Formula; Space group; System; Functional; Remark; Result
alpha-quartz GeO₂; P3₂21, #154; In(Ge), x_In = 16.7%; PBE+D3(BJ); -; "net magnetic moment of the simulation cell (spin only) 1 μ_B; maximum spin magnetic moment on a single atom 0.192 μ_B"
trigonal ordered In₀.₅Ga₀.₅P; P3m1, #156; neutral V(In) (site 1 of 2), supercell of 32 atoms; LDA; doubtful; "net magnetic moment of the simulation cell (spin only) 0.459 μ_B; maximum spin magnetic moment on a single atom 0.087 μ_B"
trigonal GeSi₂; P3m1, #156; Al(Si) (next to 4 Si), sublattice concentration 1/16; HSE; doubtful; "net magnetic moment of the simulation cell (spin only) 0.000 μ_B; maximum spin magnetic moment on a single atom 0.000 μ_B"
tausonite (O₃SrTi); -; neutral V(O), supercell of 40 atoms; PBEsol+U; doubtful: the moment doesn't fit the electron count, so bands are partly filled on this k-mesh; "net magnetic moment of the simulation cell (spin only) 1.287 μ_B; maximum spin magnetic moment on a single atom 0.371 μ_B"
monoclinic GaAlO₃ (gallium aluminum oxide); Cm, #8; P(O) (next to 1 Al and 2 Ga), x_P = 8.33%; GGA-PBEsol; -; "net magnetic moment of the simulation cell (spin only) 1 μ_B; maximum spin magnetic moment on a single atom 0.304 μ_B"
zinc-blende GaP; F4̄3m, #216; Pb(Ga), sublattice concentration 1/16; r²SCAN; -; "net magnetic moment of the simulation cell (spin only) 0.927 μ_B; maximum spin magnetic moment on a single atom 0.092 μ_B"
trigonal CdMgSTe; P3m1, #156; Ag(Cd), with 25% silver and +1% equibiaxial strain parallel to (0001) in the ordered crystal's frame; HSEsol; doubtful; "net magnetic moment of the simulation cell (spin only) 0.499 μ_B; maximum spin magnetic moment on a single atom 0.128 μ_B"
PbCl2; Fm-3m; neutral Cl vacancy, 24-atom cell; r²SCAN; -; "net magnetic moment of the simulation cell (spin only) 0.999 μ_B; maximum spin magnetic moment on a single atom 0.054 μ_B"
rhombohedral ordered NaCl₀.₈Br₀.₂; R3̄m, #166; neutral V(Cl) (site 1 of 2), supercell of 30 atoms; GGA-PBEsol; -; "net magnetic moment of the simulation cell (spin only) 1 μ_B; maximum spin magnetic moment on a single atom 0.015 μ_B"
hexagonal CsMgCl₃ (cesium magnesium chloride); P6₃/mmc, #194; S(Cl), sublattice concentration 1/18; r²SCAN; -; "net magnetic moment of the simulation cell (spin only) 0.999 μ_B; maximum spin magnetic moment on a single atom 0.519 μ_B"
orthorhombic NaLaZr₂O₆ (sodium lanthanum zirconium oxide); Imm2, #44; N(O) (site 2 of 3), sublattice concentration 1/18; AM05; -; "net magnetic moment of the simulation cell (spin only) 1 μ_B; maximum spin magnetic moment on a single atom 0.789 μ_B"
rhombohedral BaSrTi₂O₆ (barium strontium titanium oxide); R3m, #160; neutral V(Ti) (site 2 of 2), supercell of 30 atoms; WC; -; "net magnetic moment of the simulation cell (spin only) 4 μ_B; maximum spin magnetic moment on a single atom 0.813 μ_B"
rhombohedral NiO (nickel oxide); R3̄m, #166; neutral V(O), supercell of 28 atoms; GGA-PBE; -; "net magnetic moment of the simulation cell (spin only) 0.000 μ_B; maximum spin magnetic moment on a single atom 1.325 μ_B"
orthorhombic Ca₃GeO; Imma, #74; neutral Hᵢ, supercell of 30 atoms; LDA; doubtful; "net magnetic moment of the simulation cell (spin only) 0.000 μ_B; maximum spin magnetic moment on a single atom 0.000 μ_B"
tetragonal K₃TaO₈ (potassium tantalum oxide); I4̄2m, #121; Hf(Ta), sublattice concentration 1/4; r2SCAN+D3(BJ); -; "net magnetic moment of the simulation cell (spin only) 1 μ_B; maximum spin magnetic moment on a single atom 0.100 μ_B"
WMo3S8; Pmm2; neutral Mo vacancy (site 1 of 3), 24-atom cell; PBE+D3(BJ); doubtful: the moment doesn't fit the electron count, so bands are partly filled on this k-mesh; "net magnetic moment of the simulation cell (spin only) 1.813 μ_B; maximum spin magnetic moment on a single atom 0.237 μ_B"
hexagonal ordered Ge₁.₅Si₁.₅N₄; P6̄, #174; neutral V(N) (next to 3 Ge), supercell of 28 atoms; GGA-PBE; -; "net magnetic moment of the simulation cell (spin only) 1 μ_B; maximum spin magnetic moment on a single atom 0.082 μ_B"
hexagonal NaBeSb (sodium beryllium antimonide); P6₃/mmc, #194; neutral V(Sb), (0001)-oriented, in-plane biaxial strain of -1.6%, supercell size 24 atoms; PBE0; doubtful; net magnetic moment of the simulation cell (spin only) 1 μ_B
trigonal AlInPSb; P3m1, #156; neutral Al(P), supercell of 36 atoms; GGA-PBEsol; doubtful: the moment doesn't fit the electron count, so bands are partly filled on this k-mesh; "net magnetic moment of the simulation cell (spin only) 1.499 μ_B; maximum spin magnetic moment on a single atom 0.096 μ_B"
ilmenite NaO₃Sb; R3̄, #148; neutral V(Sb), supercell of 40 atoms; SCAN; -; "net magnetic moment of the simulation cell (spin only) 5 μ_B; maximum spin magnetic moment on a single atom 0.647 μ_B"
spinel Ge₃N₄; -; C(N), sublattice concentration 1/16; GGA-PBEsol; doubtful; "net magnetic moment of the simulation cell (spin only) 0.500 μ_B; maximum spin magnetic moment on a single atom 0.128 μ_B"
NaCl-type CaSe; -; As(Se), sublattice concentration 1/16; PW91; doubtful: the moment doesn't fit the electron count, so bands are partly filled on this k-mesh; "net magnetic moment of the simulation cell (spin only) 0.826 μ_B; maximum spin magnetic moment on a single atom 0.324 μ_B"
tetragonal HfZr₂TiO₈ (hafnium zirconium titanium oxide); I4̄, #82; neutral V(Zr) (4-fold site), supercell of 24 atoms; GGA-PBE; -; "net magnetic moment of the simulation cell (spin only) 4 μ_B; maximum spin magnetic moment on a single atom 0.472 μ_B"
BN; P-6m2; S substituting for N (site 1 of 2), 1 in 18; PBE+D2; -; net magnetic moment of the simulation cell (spin only) 1 μ_B
zinc-blende CSn; F4̄3m, #216; B(Sn), x_B = 12.5%; AM05; doubtful; "net magnetic moment of the simulation cell (spin only) 0.083 μ_B; maximum spin magnetic moment on a single atom 0.006 μ_B"
AlBNP; P3m1; Sn substituting for Al, 1 in 9; GGA-PBEsol; doubtful; "net magnetic moment of the simulation cell (spin only) 0.341 μ_B; maximum spin magnetic moment on a single atom 0.056 μ_B"
monoclinic ScGa₄Al₃N₈ (scandium gallium aluminum nitride); Pm, #6; neutral V(Al) (site 3 of 3), supercell of 32 atoms; LDA; -; "net magnetic moment of the simulation cell (spin only) 3 μ_B; maximum spin magnetic moment on a single atom 0.763 μ_B"
cubic YScF₆ (yttrium scandium fluoride); Fm3̄m, #225; Ti(Y), sublattice concentration 1/4; r²SCAN; -; "net magnetic moment of the simulation cell (spin only) 1 μ_B; maximum spin magnetic moment on a single atom 0.898 μ_B"
Sb4PTe5; -; sheet, middle pair; GGA-PBE; doubtful; "net magnetic moment of the simulation cell (spin only) 0.154 μ_B; maximum spin magnetic moment on a single atom 0.040 μ_B; defect–defect interaction energy (negative if attractive) 0.104 eV"
wurtzite AlN; P63mc; neutral Al vacancy, 36-atom cell; LDA; -; "net magnetic moment of the simulation cell (spin only) 3 μ_B; maximum spin magnetic moment on a single atom 0.669 μ_B"
tetragonal AuBr₃Cs perovskite; I4/mmm, #139; Te(Br) (5-fold site), sublattice concentration 1/18; r²SCAN; -; "net magnetic moment of the simulation cell (spin only) 1 μ_B; maximum spin magnetic moment on a single atom 0.315 μ_B"
ilmenite-type LiNbO3; R-3; Pb substituting for Li, 1 in 8; GGA-PBE; -; "net magnetic moment of the simulation cell (spin only) 1 μ_B; maximum spin magnetic moment on a single atom 0.192 μ_B"